Computed values

* aqueous [AsO2(C2H3O2)(OH)]⁻, tetrahedral, singlet, ligand bound by 1 carboxyl O; ligand, in any protonation state: acetate: ωB97M-V/SMD//B3LYP-D4 with 12 explicit outer waters (remark: a species may have a lower form) total IAO charge on the outer water molecules -0.31 e
* reaction Al(iPr-amd)(C2H5)* → Al(iPr-amd)* + C2H5* on Al/Co-terminated CoAl(110), iPr-amd: N,N'-diisopropylacetamidinate: rev-vdW-DF2 (remark: this method puts whole depositions too far uphill) energy change of the surface reaction, each species adsorbed on its own -0.42 eV